Calculated properties

Formula  Symmetry  Case  Method  Remark  Result
Pd2Al3  P-3m1  isolated 0.84 nm thick (11-20) slab, 4-layer slab at 300 K, current in the [0001] direction  PBEsol on rescaled r2SCAN geometries  not checked against measurements  ballistic conductance per width G/W at -0.2 eV relative to the Fermi level 6.85 G₀/nm; ballistic conductance per width G/W at -0.1 eV relative to the Fermi level 6.75 G₀/nm; ballistic conductance per width G/W at +0.1 eV relative to the Fermi level 6.48 G₀/nm; ballistic conductance per width G/W at +0.2 eV relative to the Fermi level 6.18 G₀/nm
initially bare Al(111), then modified (added Cl: 10.9 per nm²)  -  recoil ejection of Cl from the surface, kick along the outward normal to the Cl atom, which has 1 Cl-Al bond to the surface and is outermost, 0.83 nm² cell at 0 K, one trajectory after a recoil of 6.867 eV  r2SCAN molecular dynamics  -  potential energy gain after 8.89 fs 1.06 eV; potential energy gain after 19.15 fs 2.41 eV; potential energy gain after 29.11 fs 3.33 eV; potential energy gain after 43.26 fs 4.18 eV; potential energy gain after 60.02 fs 4.73 eV; potential energy gain after 79.07 fs 4.97 eV
supported Pt_3 cluster on bare RuAl(110)  -  lowest-lying isomer found, unreacted with the support  GGA-PBEsol  the same calculation in r2SCAN+rVV10 missed its lab check; the program warned about an electronic state  E_bind per atom, free-atom reference (positive = stable) 6.32 eV
Ca single atom on defective free-standing 1H-WSe2 monolayer with a four-atom vacancy (1 W + 3 neighbouring Se) cut from the upper side  -  -  RPBE on r2SCAN+rVV10 geometries  not checked against measurements; leaving the opening costs more  ΔE‡ for downward passage through the sheet, relative to the landing site on the upper face 0.83 eV; bottom-to-top penetration barrier (E_b) from the as-landed adsorbed state 0.44 eV; barrier to cross the sheet from its most stable binding site 0.94 eV
aluminum nitride  -  B_Al-Sc_Al, charge +1, spin 1/2, about Cs symmetry, nucleus: Sc with 4 N at 2.03 to 2.12 Å, part of the defect, 3.01 Å from the atom with the most spin  PBEsol on HSE06 geometries  not checked against measurements  nuclear quadrupole coupling constant of ⁴⁵Sc -10.8 MHz
acetic-acid cleavage of the Si–N bond in Si(NHSiH3)2(OH)–NHSiH3 (Si3N4 cluster model) in aqueous solution  -  associative attack at 1 molar etchant, with 3 more water molecules included explicitly  ωB97M-V/SMD//B3LYP-D4  this method missed its lab check; ωB97M-V's Si-N barriers are far below those from measured etch rates  effective activation Gibbs energy at 25 °C (maximum rise above the lowest preceding minimum, reactants included) 54.6 kJ/mol; log10(k_Eyring/s⁻¹) per bond at 25 °C with 1 mol/L etchant 3.2; log10 k_Eyring (second order, per bond, k in L mol⁻¹ s⁻¹, dilute limit, 25 °C) 3.2
monoclinic zirconium dioxide  -  C_O-Nb_Zr, charge 0, spin 1/2, on the O site with 4 Zr at a mean 2.21 Å, about C1 symmetry, nucleus: O with 3 Zr at 2.14 to 2.27 Å and 1 Nb at 2.33 Å, 2.63 Å from the atom with the most spin  PBEsol on HSE06 geometries  this charge is never the stable one  isotropic ¹⁷O HFCC -13.9 MHz; A_dip(¹⁷O) (A∥ = A_iso + 2A_dip) -5.29 MHz; ¹⁷O C_Q -1.51 MHz; Voronoi spin population of the atom 0.035 electrons
molybdenum  Im-3m  ordered alloy with indium at a site fraction x = 1/16 on the molybdenum sublattice, neutral Mo15In supercell, space group Pm-3m, uniaxial tension along [100], transverse stresses relaxed  r²SCAN  -  E_strain at tensile strain ε = 12.5% 180.9 meV/atom; E_strain at tensile strain ε = 15% 234.4 meV/atom
amorphous Ga-Zn oxide (Ga:Zn = 1:1)  -  Ga atom (bonded to 4 O at 1.84 to 1.94 Å), defect-free, quenched sample 7  HSE06 on r2SCAN geometries  such values missed their lab check; a learned potential made the glass  C_Q (e²qQ/h) of ⁷¹Ga 25.5 MHz
α-aluminum oxide  R-3c  La_Al-Zn_Al, charge -1, atom: Al with 6 O at 1.84 to 1.98 Å, 2.8 Å from the defect  r2SCAN ΔSCF  such values missed their lab check, which had only other elements  Al 2p core-electron binding energy shift (ΔCEBE) relative to the pristine lattice -0.67 eV; initial-state Al 2p binding-energy shift with respect to the pristine crystal -0.64 eV; final-state relaxation contribution to the Al 2p BE shift from the perfect-lattice value -0.03 eV
rhombohedral LAO  -  point defect Rh_Al  DD-RSH-CAM  a charge may not be stable  lowest stable charge state -2 e
ferroelectric orthorhombic hafnia  -  point defect In_Hf, charge -2, spin 1/2, about C1 symmetry, nucleus: O with 3 Hf at 2.05 to 2.14 Å, 2.55 Å from the atom with the most spin  HSE  this charge is never the stable one; the electron may be partly the host's own  smallest-magnitude principal value of the ¹⁷O hyperfine tensor -63.2 MHz; ¹⁷O A-tensor eigenvalue of intermediate magnitude -63.4 MHz; ¹⁷O A-tensor eigenvalue of largest magnitude -75.0 MHz; core correction A_1c to the ¹⁷O Fermi-contact hyperfine coupling 1.78 MHz
uncoated wurtzite-phase ZnO (10-10)  -  ordered monolayer of the phosphonic acid C11H26NO3P (R-PO(OH)2 → RPO3H* + H*, R = 11-aminoundecyl, H* on a surface anion), grafting density 2.39 molecules/nm², 2 per simulation cell  BEEF-vdW on rev-vdW-DF2 geometries  not checked against measurements; protons moved, so the layer isn't quite the equation's product  grafting energy per molecule from the vapour onto the ungrafted surface (favourable when negative) -3.73 eV
rock-salt AlN co-doped with 25 at.% Be and 25 at.% Ge (cation basis)  -  fully relaxed Al24Be12Ge12N48 supercell, one special quasi-random structure  GGA-PBEsol  not checked against measurements  lattice parameter a 4.052 Å
corundum-type gallium(III) oxide  -  point defect B_Ga, orientational average, B in an off-center position, net defect charge +4, free-carrier scattering omitted  PBEsol (partly with r2SCAN force constants) + T-matrix and Boltzmann transport  the same calculation in r2SCAN missed its lab check on dopants that give free carriers; the defect's scattering is probably a little low; rough, as an atom is too loosely held to be harmonic  phonon thermal conductivity at 300 K and a defect density of 1 × 10¹⁷ cm⁻³ 15.2 W/mK; lattice component of the thermal conductivity at 300 K with 1 × 10¹⁸ defects per cm³ 15.1 W/mK; κ_lat(300 K) at a defect concentration of 1×10¹⁹ cm⁻³ 13.7 W/mK; lattice thermal conductivity at 300 K for a defect concentration of 1 × 10²⁰ cm⁻³ 8.99 W/mK; lattice thermal conductivity κ_L (300 K, 1e21 defects/cm³) 3.73 W/mK
gaseous CF2  -  name: difluorocarbene  binary-encounter-Bethe (BEB) theory on G0W0 levels//ωB97X-D3(BJ)  not checked against measurements  ionization rate constant K_iz for Maxwellian electrons at T_e = 2 eV 2.1e-17 m³/s; ionization rate constant K_iz for Maxwellian electrons at T_e = 3 eV 2.5e-16 m³/s; ionization rate constant K_iz for Maxwellian electrons at T_e = 5 eV 2.3e-15 m³/s; ionization rate constant K_iz for Maxwellian electrons at T_e = 10 eV 1.7e-14 m³/s
bare θ-TaN(0001), ending in Ta  -  C atom (in CH3O; bonded to 3 H and O) of reacted MeOH (split into CH3O (on Ta) and H (on Ta)), coverage 1.12 per nm²  RPBE ΔSCF on r2SCAN+rVV10 geometries  its lab check passed, but had no case like this; the surface is metastable, as it has a lower form; other products may be lower  C 1s binding energy (referenced to the Fermi level, calibrated to one measured line) 286.42 eV
bilayer of boron phosphide on MoSSe (S-Mo-Se from the bottom) midway between AbA Ba and AbA Cb stacking  -  stacking listed bottom to top, anions in uppercase, layers strained to a common in-plane lattice constant  HSE06-D3(BJ) on r2SCAN+rVV10 geometries  not checked against measurements; sensitive to the layer spacing, which this method didn't relax  E − E(AbA Ba) -4.52 meV per unit cell
sublimation Al2(C6H15OSi)4H2(s) → Al2(C6H15OSi)4H2(g) (C6H15OSi has SMILES CC(C)(C)[Si](C)(C)[O-])  -  molecular crystal, space group Pbcn, 4 formula units per primitive cell  PBE0-D4//rev-vdW-DF2  the same calculation in rev-vdW-DF2 missed its lab check on differences between like compounds  vibrationless sublimation energy Δ_subE at 0 K 132.7 kJ/mol; approximate solid-to-gas enthalpy change at 298 K (static energy change − 2RT) 127.7 kJ/mol; dispersion component (D4) of the static energy of sublimation 154.7 kJ/mol
T-phase (P4mm) PbTiO3 (001) layer between two grounded Ir (001) contacts  -  16 cation planes thick, ending in TiO2 below and PbO above, fcc Ir strained to fit the film, abrupt single-domain model  PBEsol with a finer k-mesh on r2SCAN+rVV10 geometries  not checked against measurements  E_up − E_down per unit area -0.91 J/m^2
non-crystalline In-Ga oxide of metal composition In:Ga = 1:5  -  O atom (neighbours Ga at 1.75 Å (which has 4 O), Ga at 1.76 Å (4 O); 1.56 Å from the defect) at an O vacancy (charge +2; the missing O was bonded to 2 Ga; nearest metals Ga at 2.7 Å, Ga at 2.7 Å, Ga at 2.9 Å, Ga at 2.9 Å and Ga at 3.4 Å), 1 eV smearing, energy calibration from the experimental ZnO peak position  r2SCAN with half a core hole  not checked against measurements; a learned potential made the glass; includes a lasting rearrangement of the glass  O K-edge σ_abs at peak 1 of 4 0.83 Mb; σ_abs at O K-edge peak 2 of 4 1.00 Mb; O K-edge XAS peak height (absolute cross section, 3rd of 4 peaks) 0.63 Mb; O K-edge NEXAFS peak height (absolute cross section, 4th of 4 peaks) 0.48 Mb
niobium trialuminide  I4/mmm  D0_22, uniaxial-stress compression along [001], lateral stresses relaxed to zero  r²SCAN  -  transverse strain along [100] at 12% compressive strain 3.2 %; transverse strain along [100] at 14% compressive strain 4.3 %; transverse strain along [100] at 16% compressive strain 5.6 %
rutile TiO2  P42/mnm  Os on Ti's site, charge +2, spin 1, about C2h symmetry, nucleus: Ti with 6 O at 1.92 to 2.01 Å, 3.6 Å from the atom with the most spin, mean of 2 alike  DD-PBE0 on HSE06 geometries  -  Voronoi spin population of the atom 0.012 electrons
magnesium oxide  -  point defect C_O, Δμ_i = 0 for all elements, relative to the elemental phases  HSE  an unsure finite-size correction; not checked against measurements  defect formation energy ΔH_D,q (q = +6, E_F = E_V) 1.44 eV
Ir  Fm-3m  randomly placed Br atoms on Ir sites, 5.8 per 100 lattice sites  GGA-PBEsol  -  ρ 21.4 g/cm^3; volume change relative to the perfect crystal with the same number of lattice sites (uncertainty at least 0.5 percentage points) 2.0 %
bare WC(0001), ending in W  -  ordered monolayer of the thiol C18H38S (R-SH → RS* + ½ H2, R = octadecyl), grafting density 3.9 molecules/nm², 2 per simulation cell  rev-vdW-DF2  not checked against measurements  grafting energy per molecule from the vapour onto the ungrafted surface (favourable when negative) -4.06 eV; reaction energy per unit area relative to the uncoated surface and gas-phase molecules (negative = favorable) -15.9 eV/nm²; WF of the uncoated surface 5.18 eV
α-quartz silica  -  Al_Si-H_i, spin-polarized, total moment 0 μB at charge state 0 and 1 μB at charge state -1  r²SCAN  one charge is never the lowest (negative U); such values missed their lab check  relaxation energy in charge state 0, from the equilibrium geometry of charge state -1 5.30 eV
the reaction Cu(hfac)(cod)* → Cu(cyclo[CCH2CH2CHCHCH2CH2CH])(hfac)* + H* on Al-terminated θ-CuAl2(001) precovered with 21.9 Cu per nm²  -  1.83 nm² cell, cod: 1,5-cyclooctadiene, hfac: hexafluoroacetylacetonate  harmonic transition-state theory on rev-vdW-DF2  this method missed its lab check on clean surfaces' barriers; the surface itself rearranges; the layer rearranges into a lower form than its reference; an adsorbed state may be short-lived; it may split as it lands; counts from the reactant's rearranged layer; the layer is metastable; may be too fast, as any rise to the separated fragments isn't counted  log10 of the forward rate constant in s⁻¹ at 200 °C 4.6; log10 of the forward rate constant in s⁻¹ at 300 °C 6.0; log10 of the forward rate constant in s⁻¹ at 400 °C 7.0
threefold-coordinated Ga atom with one dangling bond and three As neighbours, near the interface between Al2O3 and In0.5Ga0.5As(110)  -  1.2 Å into the In0.5Ga0.5As from interface 1, the upper (110) face of In0.5Ga0.5As against Al2O3, total charge +1, reaction: Ga-H + H in a bond of the channel → bare Ga + H2  r²SCAN  one path at one site in one model; the bonds that change differ from those named; the reactants have a lower arrangement; not checked against measurements  activation barrier in the forward direction 0.72 eV; reaction energy -0.51 eV
CHCHCHCHCCH* → CHCCHCHCCH* + H* on W(110)  -  -  RPBE//rev-vdW-DF2  -  activation energy from the adsorbed reactant 0.54 eV
amorphous In-Ga-Zn oxide (In:Ga:Zn = 2:1:1)  -  O atom (bonded to 2 In and 1 Ga; 2.26 Å from the defect) at an O vacancy holding two H (charge +2; as one H on metal and a hydroxyl; the missing O was bonded to 1 In, 2 Ga and 1 Zn; nearest metals Ga at 1.7 Å, Zn at 2.0 Å, In at 2.2 Å, Ga at 2.9 Å and In at 3.8 Å)  HSE06 on r2SCAN geometries  such values missed their lab check; a learned potential made the glass; the sign means little, as η is near 1  C_Q(¹⁷O) -4.11 MHz
SiH2Cl2 adsorbed on Si-terminated IrSi(011) (axes b < a < c) precovered with 7.6 Si per nm²  -  1.57 nm² cell  rev-vdW-DF2  this method missed its lab check on clean surfaces; an adsorbed state may be short-lived  adsorption energy relative to that on the clean surface (positive = destabilized) 0.01 eV